| crystal | symmetry | system | functional | remark | result |
|---|---|---|---|---|---|
| bixbyite In2O3 | Ia-3 | Sn on In's site next to interstitial O, in its lowest form at each charge | r2SCAN | not checked against measurements | relaxation volume (charge +1, Fermi level at the valence band top) 6.7 Å³; relaxation volume (charge +1, Fermi level at the conduction band bottom) 12.1 Å³; slope of the formation energy with tensile biaxial strain in the (001) plane (charge +1, Fermi level at the valence band top, minimum over orientations) -98 meV/%; slope of the formation energy with tensile biaxial strain in the (001) plane (charge +1, Fermi level at the valence band top, maximum over orientations) -39 meV/%; slope of the formation energy with tensile strain under uniaxial stress along [110] (charge +1, Fermi level at the valence band top, minimum over orientations) -81 meV/%; slope of the formation energy with tensile strain under uniaxial stress along [110] (charge +1, Fermi level at the valence band top, maximum over orientations) 14 meV/% |
| Ga on Hf's site near the interface of amorphous HfO2 on amorphous In3GaZn2O8 | - | 0.1 Å into the amorphous In3GaZn2O8 from interface 1, at a site bonded to 6 O | HISS | one site in one model; involves a charge at which the stack's own anions bond to each other; the same calculation in HSE06 missed its lab check | effective correlation energy U (charge 0) -0.87 eV |
| α-AlF3(01-12), 5c site | - | ligand transfer F* + HCl → Cl* + HF, which hands Cl to a top Al atom (originally bonded to 5 F), cell area 1.92 nm² | r2SCAN+rVV10 | not checked against measurements | energy of the most strongly bound state found (relative to the separated reactants) -1.30 eV |
| a-InGaO (In:Ga = 1:5) | - | O atom (neighbours Ga at 1.82 Å (which has 4 O), Ga at 1.89 Å (4 O), Ga at 2.12 Å (5 O); 2.59 Å from the defect) at an O vacancy (charge 0; the missing O was bonded to 3 Ga; nearest metals Ga at 1.4 Å, Ga at 1.7 Å, Ga at 2.1 Å, Ga at 3.1 Å and Ga at 3.6 Å), 1 eV broadening, energies calibrated against the measured ZnO peak | r2SCAN with half a core hole | not checked against measurements; a learned potential made the glass | peak cross-section of the O K-edge absorption (1st of 3 peaks) 0.47 Mb; peak cross-section of the O K-edge absorption (2nd of 3 peaks) 1.07 Mb; peak cross-section of the O K-edge absorption (3rd of 3 peaks) 0.89 Mb |